Simulation summary

At the r2SCAN on HSE06 geometries level, a Si–Mg defect pair (SiZr–MgZr) in monoclinic zirconium(IV) oxide in P2<sub>1</sub>/c, no. 14 (charge -1, spin 1/2, about C1 symmetry, nucleus: Zr with 7 O at 2.04 to 2.30 Å, 2.15 Å from the atom with the most spin) (remark: this charge is never the stable one; the isotropic part lacks core polarization; in a test radical the isotropic part was over 25% off the all-electron value) shows an axial ⁹¹Zr hyperfine coupling b (A∥ = a + 2b) of -0.62 MHz.